Task: estimate the DFT-HSE06 result for the (100) surface of MgZn2Al2 [I4/mmm] (7.7 Å film).
Answer: calculated Eg 0.00 eV

Task: estimate the DFT-PBEsol result for Ag1 Ca2 O6 Te1 [#1].
Answer: a-axis length 5.447 angstrom, cell length b 5.558 angstrom and c 5.787 angstrom

Task: estimate the DFT-r2SCAN result for a neutral Sc monovacancy in As5 Sc4 Ti1 [#87] (simulation box of 40 atoms).
Answer: mean radial displacement of the defect's first coordination shell (positive outward) -0.018 angstrom and maximum atomic displacement in the host lattice 0.076 angstrom

Task: estimate the HISS result for S4 V5 [#87].
Answer: calculated Eg 0.00 eV

Task: estimate the r2SCAN50 result for Cd5 Hg1 Mg2 S8 [#42] (remark: doubtful: it includes the strain energy of another functional's geometry).
Answer: formation energy referenced to the P4̄m2 phases of MgCd₃S₄ and MgHg₃S₄ -0.006 meV per atom

Task: estimate the r2SCAN+rVV10 result for Ni2V2O7 [C2/c] (remark: not the ground state).
Answer: effective mass of electrons 2.06 m_0

Task: estimate the r2SCAN+D3(BJ)-ATM result for Ca2 Cu2 Ga1 [#71].
Answer: volume 20.1 Å³/atom

Task: estimate the SevenNet-0 (machine-learned potential) result for Sn8As6SeS [Immm].
Answer: aggregate shear-wave velocity VS 2.079 km s⁻¹ and Debye temperature ΘD from the average sound velocity 235.8 K

Task: estimate the EV93 result for a neutral Mg monovacancy (site 2 of 2) in Mg2 O6 Sn1 Zr1 [#146] (simulation box of 40 atoms).
Answer: M_tot per cell 2 μ_B and max. atomic spin moment ms 0.260 μ_B

Task: estimate the DFT-PBEsol result for the (100) surface of GdAlO3 perovskite [Pnma] (5.3 Å film).
Answer: mean nearest-neighbour distance 1.919 angstrom, geometric slab thickness excluding atomic radii 4.499 angstrom and min. internuclear distance 1.812 angstrom

Task: estimate the DFT-HSE06 result for neutral antisite La on the Mg sublattice in La1 Mg2 Si2 [#139] (simulation box of 25 atoms).
Answer: density of states N(E) averaged over approximately EF ± 0.4 eV 0.377 states/eV per atom

Task: estimate the DFT-PBEsol result for the (101) surface of Co1 Cu1 Sn4 [#123] (7.2 Å thin film).
Answer: density of states N(E) averaged over approximately EF ± 0.2 eV 0.548 states/eV per atom